First-principles data

H2O adsorbed on amorphous Si3N4 (F: 4.3 nm⁻², NH: 4.3 nm⁻²) (molecular adsorbate, areal density 0.86 nm⁻²) was studied in RPA+rSE@PBEsol//r2SCAN+rVV10 (remark: not checked against measurements; one small patch, and a learned potential made the glass; the surface is metastable, as it has a lower form; at best metastable, as a reacted form is lower in r2SCAN+rVV10), where its Ead (negative values indicate attraction to the surface) equals -0.58 eV. Ta on the Al site (TaAl) in corundum (aluminum oxide) (optimal growth conditions for doping, Ta at -0.03 eV and Al at -1.7 eV on a chemical-potential scale where the pure elements are 0) was studied in r2SCAN with HSE06 band edges (remark: an unsure finite-size correction; not checked against measurements), where its charge-state -4 formation energy (EF at the VB maximum) equals 35.56 eV. interstitial F in amorphous InGaZnO4 (at a site where it rests at charge -1 as a fluoride ion, with F bonded to Ga at 1.92 Å, Zn at 2.12 Å, Fermi level at the conduction band minimum, against ½F2) was studied in HSE06 (relaxed in HSE06) (remark: a learned potential made the glass; not checked against measurements; one site in one model), where its formation energy of the defect in the -1 charge state equals -3.17 eV. Within PBE0-D3(BJ)//ωB97X-D3(BJ), the electron-induced ion-pair dissociation of gaseous AsH(SiH3) into SiH3⁺ and AsH⁻ (remark: not checked against measurements) is found to have a thermochemical onset at 0 K of 9.79 eV. Within PBEsol (partly with r2SCAN force constants) + T-matrix and Boltzmann transport, Ca on Si's site in 3C-SiC (F-43m) (charge -1, 1 unpaired electron, no free-carrier scattering, 1e20 defects/cm³) (remark: the same calculation in r2SCAN missed its lab check on dopants that give free carriers; the defect's scattering is probably a little low; leaves out scattering by the defect's spin or reorientation; may not be converged in the phonon mesh; from a small supercell, whose images affect the defect strongly; sensitive to a small gap between the defect's levels) is found to have a decrease in the lattice contribution to the thermal conductivity at 300 K of 64 % and a defect-induced thermal resistivity at 300 K of 3.7 m K/kW. Within PBEsol on r2SCAN+rVV10 geometries, a substrate-free HfO2 film 8 cation layers thick, cut parallel to the (112) plane of the tetragonal P42/nmc crystal (both surfaces with 1 × (2 Cl in place of one O) per 36 Å² cell each, indexed to a 3.6 Å × 3.6 Å × 5.2 Å cell) (remark: not checked against measurements) is found to have an energy of the uncleaved crystal above the bulk monoclinic phase (space group P21/c) of 134.8 meV per cation. Within transition-state theory on rev-vdW-DF2//r2SCAN+rVV10, the reaction [C6H17N2Si]* + Ru(cymene)(chd) → [C6H17N2Si]Ru(cymene)* + chd (Ru(cymene)(chd) = (1,3-cyclohexadiene)(p-cymene)ruthenium) at a full inhibitor layer of bis(dimethylamino)dimethylsilane (bound by SiMe2(NMe2)2 → SiC6H17N2* + ½ H2; 1.9 per nm²) on bare Ru(0001) slab (supercell area 1.57 nm², p_gas = 10 Pa) (remark: not checked against measurements; no saddle was found; the products lie above the transition state; with estimated vibrations) is found to have a log10 of the net turnover frequency in s⁻¹ at 150 °C, neglecting competing reactions of -31.5, a log10 of the net turnover frequency in s⁻¹ at 250 °C, neglecting competing reactions of -25.5 and a log10 of the net turnover frequency in s⁻¹ at 350 °C, neglecting competing reactions of -21.4. Within rev-vdW-DF2 on r2SCAN+rVV10 geometries, one N2 molecule in porous organosilicate glass (SiCOH) with a CH3:Si ratio of 2:3 (Si27C18O45H54 model) (min.-energy site, 1 cell, d(center–nearest atom) = 2.84 Å in pristine glass, min. contact d(N···H) = 2.73 Å) (remark: not checked against measurements; the glass is a bond-switching model) is found to have an incorporation energy E_inc (free-gas reference, negative means bound) of -0.21 eV. Within DFT (r2SCAN), an O atom (bonded to 1 In, 1 Ga and 1 Zn; 2.72 Å from the defect) at interstitial H (charge -1; as H on metal; nearest metals Zn at 1.6 Å, Zn at 1.7 Å, Ga at 3.1 Å, In at 3.3 Å and In at 3.3 Å) in In-Ga-Zn oxide (amorphous, 3:1:2 metal atomic ratio) (remark: not checked against measurements; a learned potential made the glass; usually not the lowest form at this charge; without the cell's charged background, about 0.2 eV higher per unit of positive charge; with the core hole its sign may differ) is found to have a ΔEB(O 1s, initial state) with respect to the pristine-film O average of -0.67 eV and an initial-state contribution to the O 1s binding energy shift, referenced to the same atom with no defect present of -0.27 eV. Al/Ni-terminated NiAl(110) with adsorbed CHCHNH was studied in r2SCAN+rVV10//rev-vdW-DF2 (remark: the same calculation in rev-vdW-DF2 missed its lab check), where its formation energy referenced to gas-phase CH4, NH3 and H2 equals 2.54 eV. Within r2SCAN ΔSCF on r2SCAN+rVV10 geometries, a C atom (in C2H6Al; bonded to 3 H and Al; one of 2 alike) of reacted AlMe3 (split into C2H6Al (on O) and CH3 (on Si)) on amorphous SiO2 with 4.1 OH per nm² (coverage 0.69 per nm²) (remark: not checked against measurements; one small patch, and a learned potential made the glass; the surface is metastable, as it has a lower form; other products may be lower) is found to have a C 1s binding energy shift relative to C bonded to 3 H and Al in gas-phase trimethylaluminum of -0.62 eV, an initial-state component of the C 1s chemical shift with respect to C with one Al and 3 H neighbours in trimethylaluminium vapour of 0.17 eV and a final-state (screening) part of the C 1s shift (relative to C bonded to 3 H and Al in gaseous AlMe3) of -0.79 eV. Within RPBE//rev-vdW-DF2, tmeda adsorbed on Si-terminated CoSi2(111) (tmeda: tetramethylethylenediamine) (remark: the same calculation in rev-vdW-DF2 missed its lab check) is found to have an adsorption energy, with more negative values meaning stronger binding of 0.05 eV and a formation energy referenced to gas-phase CH4, NH3 and H2 of 7.21 eV. Within PBE0-D3(BJ), gaseous VOCl3 is found to have a central-atom-to-ligand V-O distance of 1.538 Å, a central-atom-to-ligand V-Cl distance of 2.127 Å, an intrinsic atomic orbital charge on the central V of 1.22 e and a QTAIM atomic charge q(V) at the central atom of 2.04 e. C2H6 over fluorinated β-Ga2O3(010) bearing F at 2.9 nm⁻² in terminal and 8.7 nm⁻² in bridging sites (molecular adsorbate, areal density 0.73 nm⁻²) was studied in r2SCAN+rVV10 (remark: the surface is metastable, as it has a lower form), where its shortest bond from adsorbate H to surface Ga equals 2.19 Å, its largest C-H bond length change upon adsorption equals 0.017 Å and its largest change in C-C bond length on adsorption equals -0.004 Å. the gas-phase dissociative ionization e⁻ + GeMe3(SiCl3) → GeMe2(SiCl3)⁺ + CH3 + 2 e⁻ was studied in B2GP-PLYP-D3(BJ)//ωB97X-D3(BJ) (remark: not checked against measurements), where its thermochemical onset at 0 K equals 10.14 eV. Within transition-state theory on RPBE with r2SCAN+rVV10's prefactor, a single Ir adatom at an Si-substituted B-type step of Ir(111), with every second edge atom replaced by Si (remark: the same calculation in r2SCAN+rVV10 missed its lab check on barriers; the adatom is metastable, as it's lower once it enters or rearranges the surface; the added element's arrangement is assumed; the prefactor is assumed, and may be tenfold off) is found to have an exchange rate per path for step descent at 25 °C of 190000 s⁻¹, an exchange rate per path for step descent at 100 °C of 5.2e+06 s⁻¹, an exchange rate per path for step descent at 250 °C of 2.3e+08 s⁻¹ and an exchange rate per path for step descent at 400 °C of 1.9e+09 s⁻¹. Within transition-state theory on rev-vdW-DF2//r2SCAN+rVV10, the reaction Ru(tmm)(CO)3 → Ru(tmm)(CO)2* + CO (Ru(tmm)(CO)3 = tricarbonyl(trimethylenemethane)ruthenium) on Si(100)-(2×1):H with one H per dimer atom (supercell area 1.18 nm², p_gas = 10 Pa) (remark: not checked against measurements; with estimated vibrations) is found to have an activation energy from the local Arrhenius slope for gaseous product desorption at 250 °C of 0.11 eV and a log10 of the desorption rate constant of the gaseous product in s⁻¹ at 250 °C of 11.6. The removal of one surface atom as Ti(g) on initially bare TiN(100) after substitution of 8.4 N/nm² by O (surface unit cell of 0.71 nm²) was studied in RPBE//r2SCAN+rVV10 (remark: not checked against measurements; an upper bound), where its lowest removal energy found among the sites, with any ligands supplied by the surface equals 5.64 eV. the saddle point of the gas-phase MoCl5 + (CH3)3CNH2 → Mo((CH3)3CNH)Cl4 + HCl protolysis step (via the spin-doublet route) was studied in ωB97X-D3(BJ), where its forming H–Cl bond length equals 1.40 Å and its Mayer bond order of the incipient H···Cl bond equals 0.72. Ge on Ru's site in amorphous Ru50Ta50 (mean over sites) was studied in PBEsol on r2SCAN geometries (remark: not checked against measurements; a learned potential made the glass; only 2 sites gave a value), where its substitution energy relative to bulk Ge and bulk Ru equals -0.52 eV. the gas-phase reaction Zr(NEtMe)(OMe)3 → ZrH(OMe)3 + MeN=CHMe was studied in ωB97M(2)//PBE0-D3(BJ) (remark: not checked against measurements; the saddle lies below the separated products), where its one-step enthalpic barrier at 298 K equals 159.9 kJ mol⁻¹. Within HSE06 on r2SCAN+rVV10 geometries, a substrate-free cubic CeO2 film (Fm-3m fluorite phase, (110) orientation, 5 cation layers) (adsorbate-free) (remark: this method missed its lab check; the k-mesh can miss a band edge) is found to have an ionization energy (IE) from the bulk VBM to the mean vacuum level of the two faces of 6.08 eV. Within hybrid DFT (HSE06), a B–vacancy defect pair (BGa–VN) in wurtzite gallium nitride (energetically preferred configuration in each charge state) (remark: not checked against measurements) is found to have a change in charged-state formation energy at EF = VBM, q = +1, hydrostatic ΔV/V = -1.5% of -230 meV, a change in charged-state formation energy at EF = VBM, q = +1, hydrostatic ΔV/V = +1.5% of 210 meV, an E_form(ε_biax = -2%) − E_form(ε_biax = 0), (001) plane, q = +1, EF = EV of -840 meV, an E_form(ε_biax = +2%) − E_form(ε_biax = 0), (001) plane, q = +1, EF = EV of 841 meV, a change in defect formation energy at -1% strain under uniaxial stress along [100] for charge state +1, most favorable orientation, Fermi level at the VBM of -99 meV and a change in defect formation energy at +1% strain under uniaxial stress along [100] for charge state +1, most favorable orientation, Fermi level at the VBM of 164 meV. Within DFT (r2SCAN), N on O's site in amorphous Ga-Zn oxide (Ga:Zn = 1:1) (at an O site originally bonded to Ga at 1.83 Å, Zn at 1.97 Å, Zn at 2.07 Å, Zn at 2.31 Å) (remark: a learned potential made the glass; not checked against measurements, and a related check on crystals missed; one site in one model) is found to have a ΔE_rxn of O vacancy filling (½N2 reference, charge 0 → -1, EF = EC, negative when favored) of -0.11 eV and a ΔE_rxn of O vacancy filling (½N2 reference, charge +2 → -1, EF = EC, negative when favored) of -1.50 eV. Within RPBE on rescaled r2SCAN geometries, an extra O atom in amorphous Ta4N (mean over cells, without zero-point energy) (remark: not checked against measurements; for H in metallic glasses such barriers are mostly above the measured ones; a learned potential made the glass) is found to have a per-atom activation energy of the permeation coefficient with spin-triplet O2 gas as the reference of -1.74 eV. the aqueous species ScF(H2O)5²⁺ (octahedral structure, 2S + 1 = 1) was studied in ωB97M-V/SMD//B3LYP-D4 with 12 explicit outer waters, where its Σq_IAO(outer H2O) equals 0.75 e. Ge on the Hf site (GeHf) in tetragonal hafnium silicate (I4_1/amd, No. 141) (net charge 0 e) was studied in DFT (r2SCAN) (remark: such values missed their lab check; the frozen core may make Si's shifts 10 to 20% too large), where its Si 2p EB(defective) − EB(pristine) in the initial-state picture for an atom 2.8 Å from the defect centre equals 0.20 eV, its Si 2p EB(defective) − EB(pristine) in the initial-state picture for an atom 3.3 Å from the defect centre equals -0.49 eV, its Si 2p core-electron binding energy shift ΔCEBE referenced to defect-free bulk (initial-state model, mean of 2 atoms at a distance of 3.4 Å from the defect centre) equals 0.24 eV and its Si 2p EB(defective) − EB(pristine) in the initial-state picture for an atom 3.6 Å from the defect centre equals 0.28 eV. Within scalar-relativistic r2SCAN, the S–Pd pair (neutral atoms, isolated) (state: lowest found, energy reference: free atoms) (remark: not checked against measurements) is found to have a pair potential V(r) at r = 0.25 Å of 7913.9 eV, a pair potential V(r) at r = 0.3 Å of 5247.9 eV, a pair potential V(r) at r = 0.35 Å of 3647.4 eV, a pair potential V(r) at r = 0.4 Å of 2548.9 eV, a pair potential V(r) at r = 0.45 Å of 1823.1 eV and a pair potential V(r) at r = 0.5 Å of 1339.2 eV. scission of surface-bound Mo(CO)6 into surface-bound Mo(CO)5 and CO on Mo(110) predosed with H to 4.6 atoms/nm² (1.75 nm² surface supercell) was studied in rev-vdW-DF2 (remark: this method missed its lab check on clean surfaces' barriers), where its activation barrier relative to the adsorbed reactant equals 0.08 eV, its ETS relative to the gas-phase reactant equals -4.61 eV and its transition-state destabilisation relative to the clean surface, both energies referenced to the gas (positive = less stable) equals -0.01 eV. cubic Y6Pt13Al4 (Im-3m, No. 229) (r2SCAN lattice parameters and atomic positions) was studied in LAK, where its Fermi velocity averaged over the Fermi surface equals 4.83 ×10⁵ m/s. Co on the Zr site (CoZr) in baddeleyite (zirconium dioxide) (total magnetic moment 4 μB for q = +1 and 5 μB for q = 0) was studied in DFT (r2SCAN) (remark: the same atoms are lower as another defect; the spin is unsure; such values missed their lab check), where its effective phonon energy ħΩ in charge state +1, along the +1/0 configuration coordinate equals 27 meV, its Franck–Condon relaxation energy in charge state 0 after a vertical transition from charge state +1 equals 1.27 eV, its Huang–Rhys factor on the q = 0 potential energy surface, starting from the q = +1 structure equals 36, its effective phonon energy ħΩ in charge state 0, along the +1/0 configuration coordinate equals 30 meV and its 0 K emission peak width (FWHM) for capture of a CBM electron by the +1 charge state equals 0.49 eV. Within ωB97M-V//ωB97X-D3(BJ), the gas-phase dissociation GeCl2(NH3)⁺ → GeCl(NH3) + Cl⁺ (remark: not checked against measurements) is found to have a ΔE of dissociation at 0 K of 8.49 eV.